Simulation summary

Crystal & Case & Functional & Cu 2p3/2 core-electron binding energy (CEBE) from E_F on a scale anchored to one measured line [eV] & Cu 2p3/2 binding energy shift relative to the substrate peak [eV] \\
\hline
adsorbate-free Cu (111) facet & surface Cu atom (bonded to 9 Cu, and to O of the adsorbate; 0.1 Å above the adsorbate-free surface's top heavy atom; one of 3 alike) beside adsorbed atomic O, coverage = 1.14/nm2 & RPBE ΔSCF on r2SCAN+rVV10 geometries & 932.42 & -0.39 \\